Calculated properties

Within DFT-r2SCAN, Ba4GaBi (C2/c) is found to have a DOS at E_F with SOC of 0.41 per eV per atom.
Within DFT-r2SCAN, Al3Rh4Sc (P4/mmm) is found to have a ⟨q_Bader⟩(Sc) of 1.57 e, a ⟨q_Bader⟩(Rh) of -1.83 e and a ⟨q_Bader⟩(Al) of 1.92 e.
Within r2SCAN+SOC, Sn2SiS4 (P2_1/m) is found to have a spin-orbit-induced spin splitting in the valence band of 0.00 meV, a valence-band linear Rashba/Dresselhaus spin-splitting coefficient of 0.00 eV Å, a conduction band spin-splitting energy of 0.00 meV and a conduction band spin splitting parameter α_c of 0.00 eV Å.
GaNiFrF6 (Imma) was studied in r2SCAN+U, where its E_hull equals 0.0 meV atom⁻¹, its volumetric mass density equals 5.64 g cm⁻³ and its ΔE_f with SOC equals -2.810 eV per atom.
Within DFT-r2SCAN, ordered Zr0.25Ti0.75 (Pmmn) is found to have an orbital-resolved DOS at E_F for Zr 4d (eV⁻¹ per Zr atom) of 0.49 and an orbital-resolved DOS at E_F for Ti 3d (eV⁻¹ per Ti atom) of 0.97.
Within r2SCAN+rVV10, Bi2NiSr (C2/m) is found to have a density of states at the Fermi energy of 0.59 per eV per atom.
Au6Cu6Y (Immm) was studied in DFT-r2SCAN, where its imaginary part of the interband dielectric function at 0.5 eV equals 138, its imaginary part of the interband dielectric function at 0.75 eV equals 84, its imaginary part of the interband dielectric function at 1 eV equals 46, its imaginary part of the interband dielectric function at 1.25 eV equals 24, its imaginary part of the interband dielectric function at 1.5 eV equals 15 and its imaginary part of the interband dielectric function at 2 eV equals 11.
Within DFT-r2SCAN, Ga7Co5Y (Imm2) is found to have an EFG V_zz (Y) of -1.88 ×10²¹ V/m² and an EFG asymmetry (Y) of 0.46.
Within r2SCAN+rVV10, C12H10Cl2CsN2O4 (P-1) is found to have a minimum cesium–oxygen bond distance d_min of 2.95 Å.
CuRhYGe2 (I-4m2) was studied in DFT-r2SCAN, where its orbital-resolved DOS at E_F for Y 4d (eV⁻¹ per Y atom) equals 0.87, its orbital-resolved DOS at E_F for Rh 4d (eV⁻¹ per Rh atom) equals 1.08, its orbital-resolved DOS at E_F for Cu 3d (eV⁻¹ per Cu atom) equals 0.23, its orbital-resolved DOS at E_F for Ge 4s (eV⁻¹ per Ge atom) equals 0.046 and its orbital-resolved DOS at E_F for Ge 4p (eV⁻¹ per Ge atom) equals 0.40.
Within DFT-HSE06, InSmBa2S5 (Cmc2_1) (remark: 4f levels left out) is found to have a calculated energy band gap of 2.62 eV.
Within DFT-r2SCAN, BaCa2LaAu4 (R-3m) is found to have an imaginary part of the interband dielectric function at 0.5 eV of 51, an imaginary part of the interband dielectric function at 0.75 eV of 37, an imaginary part of the interband dielectric function at 1 eV of 23, an imaginary part of the interband dielectric function at 1.25 eV of 19, an imaginary part of the interband dielectric function at 1.5 eV of 13 and an imaginary part of the interband dielectric function at 2 eV of 6.2.